Computed values

| compound | system | method | remark | molecular E_ads, negative for exothermic adsorption [eV] |
|---|---|---|---|---|
| a-SiO2 with a surface OH coverage of 4.1 per nm² | tetrakis(dimethylamido)molybdenum adsorbed, 1.45 nm² periodic slab model | HSE06-D3(BJ)//r2SCAN+rVV10 | not checked against measurements; one patch of a glass that a learned potential made; the slab has a lower form | -1.42 |
| bare Mo(110) | MoCl5 adsorbed on a full inhibitor layer of 1-octanethiol (bound by OctSH → C8H17S* + ½ H2; 5.9 per nm²), 1.54 nm² cell | optB88-vdW//r2SCAN+rVV10 | not checked against measurements; the adsorbed precursor is ionized, so this holds only at about one per cell | -1.20 |
| a-Al2O3 with a surface OH coverage of 7.2 per nm² | MoOCl4 adsorbed on a full inhibitor layer of acetic acid (bound by AcOH + OH* → C2H3O2* + H2O; 5.4 per nm²), less one molecule per cell,, 1.11 nm² periodic slab model | HSE06-D3(BJ)//r2SCAN+rVV10 | not checked against measurements; includes a rearrangement of the surface; one patch of a glass that a learned potential made; the reference layer relaxed to a lower form; the slab has a lower form | -1.03 |
| bare Cu(111) | bis(ethylcyclopentadienyl)ruthenium adsorbed on a full inhibitor layer of pyrrole (bound by pyrrole → C4H4N* + ½ H2; 4.0 per nm²), 1.48 nm² cell | rev-vdW-DF2//r2SCAN+rVV10 | not checked against measurements | -0.93 |
| a-HfO2 with a surface OH coverage of 6.7 per nm² | methylsilane adsorbed, 1.19 nm² periodic slab model | ωB97M-V//r2SCAN+rVV10 | not checked against measurements; one patch of a glass that a learned potential made | -0.66 |
| W(110) (clean surface) | tetrakis(dimethylamido)hafnium adsorbed on a full inhibitor layer of HCOOH (bound by HCOOH → CHO2* + ½ H2; 7.4 per nm²), 1.48 nm² periodic slab model | optB88-vdW//r2SCAN+rVV10 | not checked against measurements | -1.29 |
| non-crystalline Si3N4 with 4.3 surface NH2 and 4.3 surface NH per square nanometer | bis(cyclopentadienyl)cobalt adsorbed, 1.16 nm² periodic slab model | rev-vdW-DF2//r2SCAN+rVV10 | not checked against measurements; one patch of a glass that a learned potential made; the slab has a lower form | -0.63 |
| hydroxylated monoclinic ZrO2 (-111) surface with a bridging OH density of 4.5 nm⁻² | acetylacetone (enol) adsorbed, 1.33 nm² periodic slab model | rev-vdW-DF2//r2SCAN+rVV10 | not checked against measurements | -1.02 |
| Ru(0001) (clean surface) | isopropoxodimethylaluminium adsorbed on a full inhibitor layer of bis(dimethylamino)dimethylsilane (bound by SiMe2(NMe2)2 → SiC6H17N2* + ½ H2; 1.9 per nm²), less one molecule per cell,, 1.57 nm² periodic slab model | rev-vdW-DF2//r2SCAN+rVV10 | not checked against measurements | -1.94 |
| clean TiN(100) | tricarbonyl(1,3-cyclohexadiene)ruthenium adsorbed on a full inhibitor layer of butanal (bound by butanal → C4H7O* + ½ H2; 5.6 per nm²), 1.78 nm² periodic slab model | r2SCAN+rVV10 | not checked against measurements; its electronic state is in doubt | -0.65 |
| amorphous WO3 with 4.1 OH per nm² (a model of tungsten's native oxide) | MoO2Cl2 adsorbed on a full inhibitor layer of (dimethylamino)trimethylsilane (bound by SiMe3(NMe2) + H* → SiC3H9* + C2H7N; 2.7 per nm²), 1.46 nm² cell | r2SCAN+rVV10 | not checked against measurements; one patch of a glass that a learned potential made | -0.43 |